GGA-PBEsol run on α-cristobalite SiO2(101) surface with 4.9 single silanol groups per nm², band of the Si-O stretch of O bonded to Si and Sn (mixed with the Sn-O stretch of O bonded to Si and Sn; one mode per cell) at the reacting site after the step O-SiMe3* + Sn(NMe2)4 → O-Sn(NMe2)3* + SiMe3(NMe2) (earlier: SiMe3(NMe2) binds at O-H and loses NMe2 as HNMe2), 1.6 nm² per periodic cell (remark: such values missed their lab check in r2SCAN+rVV10; the product may have lower forms) finished: vibrational frequency in the harmonic approximation = 1041 cm^-1